First-principles data

| Formula | Symmetry | Case | Method | Result |
|---|---|---|---|---|
| Mg₂Pd₄Sn₃ (110) | C2/m, #12 | 7.8 Å thick film | r2SCAN+SOC | density of states within about 0.2 eV of the Fermi level 0.395 states/eV per atom |
| ScPdAu₄ | C2/m, #12 | - | PET-OMAD-S (machine-learned potential) | bulk modulus 157 GPa |